ZrGeCl₆ (P3̄1m) was studied in optB88-vdW (remark: without LO-TO splitting), where its top zone-centre optical mode equals 336 1/cm.
RuPdNi₂Si₂Ge₂ (Pm) was studied in PET-OMat-S (machine-learned potential) (remark: without LO-TO splitting), where its top zone-centre optical mode equals 379 1/cm.
cuprous hydride (P6₃mc) ((101̄0) in-plane biaxial strain of +2%) was studied in CHGNet 0.3.0 (machine-learned potential) (remark: without LO-TO splitting), where its top zone-centre optical mode equals 1176 1/cm.
MgZnO₂ (R3m) ((101̄0) in-plane biaxial strain of +1%) was studied in DFT-PBE (remark: without LO-TO splitting), where its top zone-centre optical mode equals 519 1/cm.
WMo (Cmmm) ((100) in-plane biaxial strain of +0.8%) was studied in CHGNet 0.3.0 (machine-learned potential) (remark: without LO-TO splitting), where its top zone-centre optical mode equals 147 1/cm.
hcp Ru (P63/mmc) (+2.25% biaxial strain in the (0001) plane) was studied in optB86b-vdW (remark: without LO-TO splitting), where its top zone-centre optical mode equals 263 1/cm.
Within Stillinger-Weber (force field), Cd₆SSe₂Te₃ (P3m1) (remark: without LO-TO splitting) is found to have a top zone-centre optical mode of 340 1/cm.
anti-La2O3-type Mg₃Sb₂ ((0001) biaxial strain, ε_∥ = -2.25%, ε_⊥ = 0) was studied in DFT-r2SCAN (remark: without LO-TO splitting), where its top zone-centre optical mode equals 266 1/cm.
Within DFT-PBEsol, Ga₂Al₃P₅ (C2) (remark: without LO-TO splitting) is found to have a top zone-centre optical mode of 439 1/cm.
Within GFN1-xTB (tight binding), InAlPAs (R3m) ((0001) in-plane biaxial strain of +3%) (remark: without LO-TO splitting) is found to have a top zone-centre optical mode of 330 1/cm.
PbMg₃S₄ (R3m) was studied in MACE-MPA-0 (machine-learned potential) (remark: without LO-TO splitting), where its top zone-centre optical mode equals 358 1/cm.
lanthanum copper oxyselenide (P4/nmm) (with the lattice vectors of LaCuOTe) was studied in DFT-PBE (remark: without LO-TO splitting), where its top zone-centre optical mode equals 392 1/cm.